compound, space group, system, method, remark, result, observed
orthorhombic TcNi, Pmma, -, r2SCAN, -, magnetic moment per atom 0.00 μB/atom, -
hexagonal Cu3Ga2CrO6, P63/mcm, -, r2SCAN+U, -, maximum local moment m_max 2.46 Bohr magnetons; magnetization 0.00 T; min(E_non-FM) − E_FM -4 meV per magnetic atom, -
NiGeTe, P213, -, "Meep, on r2SCAN", -, extinction ratio of the wire grid at 365 nm 32.9 dB; WGP transmittance at 365 nm 69 %, -
orthorhombic Sm3Ni6Sb5, Pmmn, -, r2SCAN+rVV10, -, heat of formation -0.71 eV/atom, -
Pt5Si3, Fmmm, -, r2SCAN, -, rigidity modulus 64 GPa; Young modulus 173 GPa, -
SrAlH5, P212121, -, r2SCAN+rVV10, -, pressure coefficient of the mean refractive index 12.39 10⁻³ per GPa; max. stress optical coefficient (SOC) 6.14 per TPa; maximum M_2 (longitudinal acoustic mode) 7.20 10⁻¹⁵ s³/kg; largest Brillouin scattering figure of merit n⁷p²/ρv 352.1 10⁻⁹ m² s/kg, -
cubic NbRhGe, F-43m, (100) slab, r2SCAN+rVV10, -, specific surface energy 2.73 J m-2, -
rhombohedral Bi4Ti3O12, R-3, -, r2SCAN+U, -, incompressibility 156 GPa, -
GeIrTe, P213, (100) surface, r2SCAN+rVV10, -, specific surface energy 0.86 J m-2, -
monoclinic Ni17O24, P2/m, temperature: 300, r2SCAN+U, without scattering by spins, "largest eigenvalue of κ_lat (r2SCAN+U, phonon BTE, T = 300 K) 31.78 W m⁻¹ K⁻¹; average κ_L at 300 K without isotope scattering (r2SCAN+U, phonon BTE) 18.12 W m⁻¹ K⁻¹; r2SCAN+U phonon thermal conductivity in the a direction at 300 K from Boltzmann transport theory 11.09 W m⁻¹ K⁻¹; b-axis κ_L at 300 K from the phonon BTE with r2SCAN+U 31.78 W m⁻¹ K⁻¹; κ_L along c at 300 K (r2SCAN+U, phonon BTE) 9.08 W m⁻¹ K⁻¹", -
monoclinic Li2Si2O5, P21/c, -, r2SCAN, -, calculated band gap E_g 5.97 eV, -
YSc2Al9, Cmmm, -, r2SCAN, -, "line resistivity at 8 nm linewidth and 300 K (square cross-section, r2SCAN with any spin-orbit coupling correction) 20.8 micro-ohm cm; electron Drude lifetime τ_D at T = 300 K from r2SCAN, with spin–orbit correction if any 20.5 fs; electrical resistivity due to phonon scattering at 77 K in the Ziman approximation, using r2SCAN with any correction for spin-orbit interaction 0.61 micro-ohm cm; Drude plasma energy at the r2SCAN level, with any correction for the spin-orbit interaction 5.68 eV; d ln ρ_e-ph/dT at T = 300 K (r2SCAN, SOC-corrected where applicable) 0.403 % per K; maximum-to-minimum directional resistivity ratio from r2SCAN with any spin-orbit coupling correction 1.13", -
orthorhombic Tl4RaSe7, Pmn21, -, r2SCAN, -, incompressibility 20 GPa, -
CuInTe2, I-42d, -, r2SCAN+rVV10, -, crystallographic density D_x 6.04 g/cm3; decomposition energy ΔE_d (compound minus competing phases) -27 meV per atom; cohesive energy 3.28 eV/atom, "density = 6.02 g/cm³ (chalcopyrite), cohesive energy = 2.78 eV per atom (heat of atomization)"
tetragonal AgBr2, P4/nmm, (112) slab, r2SCAN+rVV10, -, specific surface energy 0.23 J m-2, -
Cu32OTe24, Cm, -, r2SCAN, -, mean atomic volume 20.4 A^3/atom, -
tetragonal ordered Ge0.5Si0.5O2, I-4, -, G0W0 with spin-orbit coupling, -, calculated band gap E_g 8.64 eV, -
trigonal MgHf2CoNi2Sb3, P3m1, -, r2SCAN, -, incompressibility 124 GPa, -
Ga4GeSe4, Pa-3, -, HSEsol, -, magnetic moment per atom 0.00 μB/atom, -
312 MAX phase Ti3GeC2, -, -, r2SCAN, -, heat of formation -0.95 eV/atom, -
Be2PN3, Imm2, temperature: 300, r2SCAN, -, "c-axis phonon thermal conductivity κ_ph at T = 300 K (Boltzmann transport equation, r²SCAN meta-GGA) 139.35 W m⁻¹ K⁻¹", -
tetragonal LiCdInP2, P-4m2, -, DD-r2SCANH with spin-orbit coupling, -, calculated band gap E_g 1.16 eV, -
Hf5TiN5, C2/m, -, linear response in r2SCAN, -, λ_ep 0.67, -
cubic Er3BiMgSe3, Pm-3m, -, r2SCAN+rVV10, -, mean atomic volume 24.8 A^3/atom, -